compound & space group & case & method & remark & result \\
\hline
Sc$_{5}$Ag$_{4}$In & P4/mmm, No. 123 & under biaxial strain of +1.5% in the (001) plane & PBEsol & - & near-Fermi-level density of states (DOS, window half-width ≈ 0.2 eV) 0.886 states/eV per atom; strain energy 2.463 meV atom⁻¹; mean in-plane stress σ$_{∥}$ (positive = tensile) 1.411 GPa \\
ZnPbH$_{6}$ & R-3m, No. 166 & at the lattice parameters of NiPbH$_{6}$ & HSE06 & - & near-Fermi-level density of states (DOS, window half-width ≈ 0.2 eV) 0.158 states/eV per atom \\
Ni$_{3}$Cu$_{2}$Al & C2/m, No. 12 & - & PBEsol & - & near-Fermi-level density of states (DOS, window half-width ≈ 0.2 eV) 0.462 states/eV per atom \\
NbV3Mo2Si2 & Pmm2 & - & r²SCAN+SOC & - & near-Fermi-level density of states (DOS, window half-width ≈ 0.2 eV) 0.615 states/eV per atom \\
Sr$_{3}$RuO$_{6}$ & C2/m, No. 12 & uniaxial [100] strain of -1% & WC & - & near-Fermi-level density of states (DOS, window half-width ≈ 0.2 eV) 0.484 states/eV per atom; spin polarization near the Fermi level 93.53 %; highest spin moment of any atom 1.217 μB \\
MgLaNi2Ga2 & P-3m1 & +0.8% biaxial strain in the (0001) plane & LDA & - & near-Fermi-level density of states (DOS, window half-width ≈ 0.2 eV) 0.612 states/eV per atom; strain energy 1.386 meV atom⁻¹; mean in-plane stress σ$_{∥}$ (positive = tensile) 1.714 GPa \\
kotulskite (PdTe) & P6$_{3}$/mmc, No. 194 & - & r²SCAN-L & - & near-Fermi-level density of states (DOS, window half-width ≈ 0.2 eV) 0.555 states/eV per atom; mean magnitude of the group velocity on the Fermi surface 5.352 10⁵ m/s \\
Sn$_{3}$Cd$_{2}$SeTe$_{4}$ & R3m, No. 160 & at the lattice parameters of Sn$_{3}$Zn$_{2}$SeTe$_{4}$ & PBEsol & - & near-Fermi-level density of states (DOS, window half-width ≈ 0.2 eV) 0.115 states/eV per atom \\
Zr3S3Se2Te & Cm & -3% biaxial strain in the (001) plane & GFN1-xTB (tight binding) & - & near-Fermi-level density of states (DOS, window half-width ≈ 0.2 eV) 0.882 states/eV per atom \\
LaRuOsSi$_{2}$ & I-4m2, No. 119 & - & AM05 & - & near-Fermi-level density of states (DOS, window half-width ≈ 0.2 eV) 0.450 states/eV per atom \\
La$_{2}$SnO$_{2}$ & I4/mmm, No. 139 & - & HISS+SOC & - & near-Fermi-level density of states (DOS, window half-width ≈ 0.2 eV) 0.194 states/eV per atom \\
In3PbBi & P21/m & - & optB86b-vdW & doubtful & near-Fermi-level density of states (DOS, window half-width ≈ 0.2 eV) 0.435 states/eV per atom \\
Pt$_{2}$Tl$_{3}$ & P-3m1, No. 164 & - & AM05 & - & near-Fermi-level density of states (DOS, window half-width ≈ 0.2 eV) 0.215 states/eV per atom; Hill shear modulus 26.04 GPa; Hill-averaged Young's modulus 71.69 GPa; elastic stiffness constant C$_{11}$ 116.0 GPa; elastic stiffness constant C$_{12}$ 81.21 GPa; elastic stiffness constant C$_{13}$ 77.04 GPa \\
Mo$_{4}$CoRh & F-43m, No. 216 & - & HSE06 & - & near-Fermi-level density of states (DOS, window half-width ≈ 0.2 eV) 0.587 states/eV per atom; spin polarization near the Fermi level -5.38 %; Hill shear modulus 81.66 GPa; Hill-averaged Young's modulus 217.0 GPa; elastic stiffness constant C$_{11}$ 309.2 GPa; elastic stiffness constant C$_{12}$ 161.4 GPa \\
ZrMo$_{2}$Se$_{4}$Te$_{2}$ & Cm, No. 8 & under biaxial strain of +3% in the (010) plane & r²SCAN+rVV10 & - & near-Fermi-level density of states (DOS, window half-width ≈ 0.2 eV) 0.413 states/eV per atom; strain energy 9.484 meV atom⁻¹; mean in-plane stress σ$_{∥}$ (positive = tensile) 2.185 GPa \\
NbSn$_{2}$S$_{4}$Se$_{2}$ & P3m1, No. 156 & at the lattice parameters of NbMo$_{2}$S$_{4}$Se$_{2}$ & LAK & - & near-Fermi-level density of states (DOS, window half-width ≈ 0.2 eV) 0.288 states/eV per atom \\